DFT results

Calculations on cyclo[C(C(C)(CH2))CCHC(CH2)CHCH]/Ru(10-15) adsorption system with RPBE//rev-vdW-DF2 (remark: the same calculation in rev-vdW-DF2 missed its lab check) yield a ΔE_form (ref. CH4(g) and H2(g)) of 11.60 eV.
Calculations on the reaction PH3(g) → PH2* + H* (dissociative adsorption) at facing atoms of two dimer rows (bare Si and bare Si) on 2×1-reconstructed clean Si(001) (2.36 nm² cell) with r2SCAN+rVV10 (remark: not checked against measurements) yield a ΔE_ads before reaction (negative if bound) of -1.30 eV.
Calculations on the decomposition of surface-bound SiHF2 to surface-bound SiHF and fluorine adatom on Ir(111) with RPBE//rev-vdW-DF2 yield an ETS − EIS, with the adsorbed reactant as initial state of 1.51 eV.
With scalar-relativistic MP2, we obtain for an isolated neutral K–Sn atom pair (lowest electronic state found, spin-unrestricted) (remark: unlike r2SCAN's) an excess of α over β electrons at an interatomic distance of 0.9 Å of 1.
Calculations on Pt5 on S-deficient monolayer MoS2 (freestanding, one S vacancy per 16 top S sites) (lowest flat-lying form) with r2SCAN+rVV10 (remark: the flat form isn't level) yield a shortest Pt-Pt distance in the cluster of 2.55 angstrom, a closest contact with a surface S atom of 2.21 angstrom, a Q_Bader of the cluster of -0.37 e, a cluster net spin magnetic moment from Hirshfeld analysis of 1.4 Bohr magnetons and an adhesion energy of the cluster to the support, without cluster relaxation energy (positive = attractive) of 7.69 eV.
Calculations on a surface Al atom (bonded to 3 N, and to N of the adsorbate; level with the adsorbate-free surface's top heavy atom) beside intact adsorbed NH3 on bare AlN(10-10) (coverage 1.08 per nm²) with PBEsol ΔSCF on r2SCAN+rVV10 geometries (remark: its lab check passed, but had no case like this) yield an Al 2p3/2 binding energy shift relative to the substrate peak of 0.40 eV.
With PBEsol at r2SCAN's lattice, we obtain for a Si_As-Si_Ga pair in ZB GaAs (charge 0, C3v symmetry, local vibrational mode: the 2nd highest of 4, 2-fold degenerate) a harmonic frequency calculated in the 64-atom host supercell with one k-point of 384 cm^-1.
With r2SCAN, we obtain for a V_Ga-H_i pair in hexagonal GaN (net spin 1 μB at charge +1 and 2 μB at charge 0) (remark: the spin is unsure; may be a broken-symmetry spin state; such values missed their lab check) an E(q = +1, Req of q = 0) − E(q = +1, Req of q = +1) of 0.32 eV, a mean number of phonons emitted (Huang–Rhys factor) on relaxing in charge state +1 from the charge 0 geometry of 7.4, an energy of the effective phonon mode at charge +1, 1D configuration coordinate for the +1/0 transition of 30 meV, an E(q = 0, Req of q = +1) − E(q = 0, Req of q = 0) of 0.33 eV, a mean number of phonons emitted (Huang–Rhys factor) on relaxing in charge state 0 from the charge +1 geometry of 7.9 and an energy of the effective phonon mode at charge 0, 1D configuration coordinate for the +1/0 transition of 30 meV.